First-principles data

Q: What does HSE06 with spin–orbit coupling give for CB electrons in VTlO3 in Pbcm, No. 57?
A: The Seebeck coefficient at 600 K (doping 1e+18 per cm³) is -793 μV/K, the Seebeck coefficient at 600 K (doping 1e+19 per cm³) is -594 μV/K, the Seebeck coefficient at 600 K (doping 1e+20 per cm³) is -397 μV/K and the Seebeck coefficient at 600 K (doping 1e+21 per cm³) is -204 μV/K.

Task: estimate the r2SCAN with spin–orbit coupling result for hole carriers in SrSi7P10 in P1, No. 1 (remark: The undoped crystal's own electrons and holes change the coefficient by 10 μV/K or more up to 10¹⁹ per cm³ at 900 K, and the second set's often at heavier doping and lower temperature too. Those values hang on the gap, and on giving electrons and holes the same relaxation time. r2SCAN usually makes a gap too narrow. HSE06 gives these bands a gap of 1.36 eV).
Answer: Seebeck coefficient at 600 K (doping 1e+18 per cm³) 668 μV/K, Seebeck coefficient at 600 K (doping 1e+19 per cm³) 470 μV/K, Seebeck coefficient at 600 K (doping 1e+20 per cm³) 273 μV/K and Seebeck coefficient at 600 K (doping 1e+21 per cm³) 85 μV/K

Task: estimate the HSE06 with spin–orbit coupling result for CB electrons in ZrBa4O6 in R-3c, No. 167 (remark: The electrons are so heavy that they may hop rather than move in bands, which the calculation assumes).
Answer: Seebeck coefficient at 600 K (doping 1e+18 per cm³) -791 μV/K, Seebeck coefficient at 600 K (doping 1e+19 per cm³) -593 μV/K, Seebeck coefficient at 600 K (doping 1e+20 per cm³) -394 μV/K and Seebeck coefficient at 600 K (doping 1e+21 per cm³) -191 μV/K

Task: estimate the HSE06 with spin–orbit coupling result for electrons in AsOF in Cc.
Answer: Seebeck coefficient at 600 K (doping 1e+18 per cm³) -696 μV/K, Seebeck coefficient at 600 K (doping 1e+19 per cm³) -498 μV/K, Seebeck coefficient at 600 K (doping 1e+20 per cm³) -309 μV/K and Seebeck coefficient at 600 K (doping 1e+21 per cm³) -144 μV/K

Q: What does r2SCAN with spin–orbit coupling give for CB electrons in Sn2SeS in Pmn21, No. 31 (remark: The undoped crystal's own electrons and holes change the coefficient by 10 μV/K or more up to 10¹⁸ per cm³ at 900 K, and the second set's often at heavier doping and lower temperature too. Those values hang on the gap, and on giving electrons and holes the same relaxation time. r2SCAN usually makes a gap too narrow. HSE06 gives these bands a gap of 1.01 eV)?
A: The Seebeck coefficient at 600 K (doping 1e+18 per cm³) is -499 μV/K, the Seebeck coefficient at 600 K (doping 1e+19 per cm³) is -307 μV/K, the Seebeck coefficient at 600 K (doping 1e+20 per cm³) is -163 μV/K and the Seebeck coefficient at 600 K (doping 1e+21 per cm³) is -76 μV/K.

Task: estimate the HSE06 with spin–orbit coupling result for CB electrons in Al4Sr3O9 in P-1, No. 2.
Answer: Seebeck coefficient at 600 K (doping 1e+18 per cm³) -474 μV/K, Seebeck coefficient at 600 K (doping 1e+19 per cm³) -280 μV/K and Seebeck coefficient at 600 K (doping 1e+20 per cm³) -110 μV/K

Q: What does r2SCAN with spin–orbit coupling give for hole carriers in Ga2GeO5 in Pnnm, No. 58 (remark: The holes are so heavy that they may hop rather than move in bands, which the calculation assumes)?
A: The Seebeck coefficient at 600 K (doping 1e+18 per cm³) is 792 μV/K, the Seebeck coefficient at 600 K (doping 1e+19 per cm³) is 594 μV/K, the Seebeck coefficient at 600 K (doping 1e+20 per cm³) is 396 μV/K and the Seebeck coefficient at 600 K (doping 1e+21 per cm³) is 202 μV/K.

Task: estimate the HSE06 with spin–orbit coupling result for hole carriers in α-Bi2O5Se.
Answer: Seebeck coefficient at 600 K (doping 1e+18 per cm³) 677 μV/K, Seebeck coefficient at 600 K (doping 1e+19 per cm³) 479 μV/K, Seebeck coefficient at 600 K (doping 1e+20 per cm³) 281 μV/K and Seebeck coefficient at 600 K (doping 1e+21 per cm³) 92 μV/K

Q: What does r2SCAN with spin–orbit coupling give for holes in Ag3PO4 in Pmn21 (remark: The undoped crystal's own electrons and holes change the coefficient by 10 μV/K or more up to 10¹⁹ per cm³ at 600 K and up to 10²⁰ at 900 K, and the second set's often at heavier doping and lower temperature too. Those values, of which some even have their sign reversed, hang on the gap, and on giving electrons and holes the same relaxation time. r2SCAN usually makes a gap too narrow. HSE06 gives these bands a gap of 1.85 eV)?
A: The Seebeck coefficient at 600 K (doping 1e+18 per cm³) is 63 μV/K, the Seebeck coefficient at 600 K (doping 1e+19 per cm³) is 600 μV/K, the Seebeck coefficient at 600 K (doping 1e+20 per cm³) is 419 μV/K and the Seebeck coefficient at 600 K (doping 1e+21 per cm³) is 223 μV/K.

Task: estimate the HSE06 with spin–orbit coupling result for hole carriers in CdSiAsP in I212121, No. 24.
Answer: Seebeck coefficient at 600 K (doping 1e+18 per cm³) 593 μV/K, Seebeck coefficient at 600 K (doping 1e+19 per cm³) 401 μV/K, Seebeck coefficient at 600 K (doping 1e+20 per cm³) 238 μV/K and Seebeck coefficient at 600 K (doping 1e+21 per cm³) 116 μV/K

Task: estimate the r2SCAN with spin–orbit coupling result for CB electrons in CsBF4 in Pnma, No. 62.
Answer: Seebeck coefficient at 600 K (doping 1e+18 per cm³) -506 μV/K, Seebeck coefficient at 600 K (doping 1e+19 per cm³) -310 μV/K and Seebeck coefficient at 600 K (doping 1e+20 per cm³) -133 μV/K

Q: What does HSE06 with spin–orbit coupling give for hole carriers in AgKSe in P4/nmm, No. 129?
A: The Seebeck coefficient at 600 K (doping 1e+18 per cm³) is 635 μV/K, the Seebeck coefficient at 600 K (doping 1e+19 per cm³) is 438 μV/K, the Seebeck coefficient at 600 K (doping 1e+20 per cm³) is 248 μV/K and the Seebeck coefficient at 600 K (doping 1e+21 per cm³) is 104 μV/K.

Task: estimate the HSE06 with spin–orbit coupling result for hole carriers in MoSr2O5 in P1, No. 1 (remark: The holes are so heavy that they may hop rather than move in bands, which the calculation assumes).
Answer: Seebeck coefficient at 600 K (doping 1e+18 per cm³) 823 μV/K, Seebeck coefficient at 600 K (doping 1e+19 per cm³) 624 μV/K, Seebeck coefficient at 600 K (doping 1e+20 per cm³) 426 μV/K and Seebeck coefficient at 600 K (doping 1e+21 per cm³) 226 μV/K

Task: estimate the HSE06 with spin–orbit coupling result for CB electrons in Bi3O5 in P-1, No. 2.
Answer: Seebeck coefficient at 600 K (doping 1e+18 per cm³) -712 μV/K, Seebeck coefficient at 600 K (doping 1e+19 per cm³) -514 μV/K, Seebeck coefficient at 600 K (doping 1e+20 per cm³) -318 μV/K and Seebeck coefficient at 600 K (doping 1e+21 per cm³) -130 μV/K

Q: What does r2SCAN with spin–orbit coupling give for hole carriers in Ge3F8 in P21/c, No. 14?
A: The Seebeck coefficient at 600 K (doping 1e+18 per cm³) is 743 μV/K, the Seebeck coefficient at 600 K (doping 1e+19 per cm³) is 545 μV/K, the Seebeck coefficient at 600 K (doping 1e+20 per cm³) is 347 μV/K and the Seebeck coefficient at 600 K (doping 1e+21 per cm³) is 158 μV/K.

Task: estimate the r2SCAN with spin–orbit coupling result for holes in CsLi2Cl3 in Pbcn.
Answer: Seebeck coefficient at 600 K (doping 1e+18 per cm³) 786 μV/K, Seebeck coefficient at 600 K (doping 1e+19 per cm³) 588 μV/K, Seebeck coefficient at 600 K (doping 1e+20 per cm³) 390 μV/K and Seebeck coefficient at 600 K (doping 1e+21 per cm³) 202 μV/K